First-principles data

Within LDA, a two-dimensional structure of orthorhombic LaTe₆Y [Amm2] (1 layer) is found to have a work function of 5.1 eV.

Within PBE, the (010) surface of Si3GeSn2 [Cm] (8.2 Å film, hydrogen-capped) is found to have a surface energy relative to the bulk and H2 molecules of 0.162 J/m².

A Pb substitutional on Ti (site 2 of 2) in rhombohedral ordered Hf₀.₂₅Ti₀.₇₅N [R-3m] (1 in 12) was studied in PBE, where its density of states within about 0.4 eV of the Fermi level equals 0.414 states/eV per atom.

Within PBE, a neutral Na vacancy in trigonal F₃LiNa₂ [P-3m1] (24-atom cell) is found to have a net spin moment of the cell of 1 μB and a largest spin moment on one atom of 0.125 μB.

The (11-20) facet of rhombohedral PbTh [R-3m] (3.5 Å film) was studied in PBEsol, where its surface energy equals 1.1 J/m2.

The (1 1 1) facet of awaruite (FeNi₃) (6.0 Å film) was studied in SevenNet-l3i5 (machine-learned potential), where its surface energy equals 2.1 J/m2.

Within PBEsol, triclinic Al₆GaN₈Sc [P1] is found to have a mean distance from Sc to its 4 nearest neighbours of 2.035 Å.

Within MEAM (force field), trigonal Cu₂Pt [P-3m1] is found to have a volume of 13 Å³/atom.

trigonal AlAsInP [P3m1] was studied in PBE+D3(BJ), where its calculated band gap equals 0.8 eV.

Within r2SCAN, monoclinic As₇Ga₄In₄P [Pm] is found to have a density of 5.341 g/cm³, a mean distance to the nearest neighbour of 2.493 Å, a lattice constant a of 10.15 Å, a lattice constant b of 4.135 Å, a lattice constant c of 10.16 Å and a β of the conventional cell of 109.5 °.

A two-dimensional structure of germanium telluride was studied in PW91, where its electron affinity equals 3.4 eV.

Within PET-MAD-S 1.6 (machine-learned potential), trigonal Al₃Ga₃La₂Pd₃Pt [P3m1] is found to have an energy of formation of -0.9 eV/atom.

Within PBEsol, tetragonal Ge₂N₄Sn [I-42d] is found to have a mean electron mass of 0.13 m_e.

Within PET-OMat-S (machine-learned potential), a neutral Si-on-W antisite in WMoSi4 [C2/m] (36-atom cell, from the pure elements) is found to have a defect formation energy of 4.4 eV.

A sheet of WMoS4 [Cm] (1 layer) was studied in LDA, where its electron affinity equals 4.1 eV.

The (1 0 1) facet of tetragonal cadmium indium selenide [I-42m] (10.4 Å film) was studied in HSE06@PBE, where its electron affinity equals 4.5 eV.

Within PBE+D3(BJ), a two-dimensional structure of hexagonal HfSTe [P6₃mc] (2 layers) is found to have a density of states within about 0.2 eV of the Fermi level of 0.302 states/eV per atom.

The (0 1 0) facet of marcasite-type iron diselenide (14.5 Å film) was studied in r2SCAN (remark: doubtful), where its mean distance to the nearest neighbour equals 2.335 Å, its distance between the film's outermost nuclei equals 13.06 Å and its shortest distance between two atoms equals 2.252 Å.

The (1 0 0) facet of orthorhombic CNNbTa [Imm2] (7.5 Å film) was studied in PBE, where its density of states within about 0.2 eV of the Fermi level equals 0.677 states/eV per atom.

Within LDA, tetragonal zirconia (remark: doubtful: it includes the strain energy of another functional's geometry) is found to have an energy of formation of -3.9 eV/atom. As measured, ZrO2 (phase not stated) has a formation enthalpy of -3.7465 eV/atom.

A two-dimensional structure of monoclinic BiSbSeTe₂ [P2₁/m] (1 layer) was studied in PBE+D3(BJ), where its electron affinity equals 4.3 eV.

Within PBE, the (100) surface of FeYAsS [P4/nmm] (8.9 Å film) is found to have a surface energy of 0.4 J/m2.

A neutral Y vacancy in C15 Ir₂Y [Fd-3m] (24-atom cell, Y-rich) was studied in PBEsol, where its defect formation energy equals 3.9 eV.

Within rVV10, a two-dimensional structure of rhombohedral BiGeSbTe₄ [R3m] (2 layers) is found to have a mean distance to the nearest neighbour of 3.044 Å, a height between the outermost atoms of 25.54 Å and a mean spacing of the layers of 14.18 Å.